DFT results

the gas-phase dissociation InMe2(OH2) → InMe(OH2) + CH3 was studied in PBE0-D3(BJ)//ωB97X-D3(BJ) (remark: not checked against measurements), where its D_0 equals 1.16 eV.